First-principles data

Within DFT-r2SCAN, Sn3PdLa3 (C2/m) is found to have a states at the Fermi level of 0.61 per eV per atom.
Within DFT-r2SCAN, SnCu2Zr2 (Cmmm) is found to have a states at the Fermi level of 0.74 per eV per atom.
AlGaMg (F-43m) was studied in DFT-r2SCAN, where its states at the Fermi level equals 0.18 per eV per atom.
SnPd8Te2 (Cm) was studied in DFT-r2SCAN, where its states at the Fermi level equals 0.35 per eV per atom.
Within DFT-r2SCAN, SnIn2Ag5 (I4/mmm) is found to have a states at the Fermi level of 0.29 per eV per atom.
Sn3Zn2Sr3 (Cmcm) was studied in DFT-r2SCAN, where its states at the Fermi level equals 0.082 per eV per atom.
Within DFT-r2SCAN, ErRhIn (P-62m) is found to have a states at the Fermi level of 0.57 per eV per atom.
Au2Mg9Sr (I41/amd) was studied in DFT-r2SCAN, where its states at the Fermi level equals 0.46 per eV per atom.